First-principles data

formula & space group & case & method & remark & surface energy per unit area [J/m²] \\
\hline
Pb4 Sn1 Te5 (100) surface & #139 & film thickness 9.1 Å & r2SCAN meta-GGA & - & 0.3 \\
CoCrAs2 & Pmn21 & (100) surface, 5.2 Å film & r²SCAN+rVV10 & doubtful: it includes the strain energy of another functional's geometry & 1.6 \\
YNi4P2 & P42/mnm & (001) surface, 3.6 Å film & SevenNet-l3i5 (machine-learned potential) & - & 1.6 \\
Al2 Ge1 Sn1 Sr3 (100) surface & #44 & film thickness 6.5 Å & r²SCAN+D3(BJ)-ATM & - & 1.0 \\
SrLaCu2Sb2 & P-3m1 & (11-20) surface, 6.6 Å film & r²SCAN+SOC & doubtful: it includes the strain energy of another functional's geometry & 1.0 \\
CdInPS & R3m & (11-20) surface, 4.1 Å film & r2SCAN meta-GGA & - & 0.5 \\
Nb1 Rh1 Ru1 Sc1 (110) surface & #216 & film thickness 11.2 Å & r²SCAN+D3(BJ)-ATM & - & 2.0 \\
Al1 Mg2 Pd4 Y1 (11$\bar{2}$0) surface & #166 & film thickness 11.3 Å & HISS & doubtful: it includes the strain energy of another functional's geometry & 1.1 \\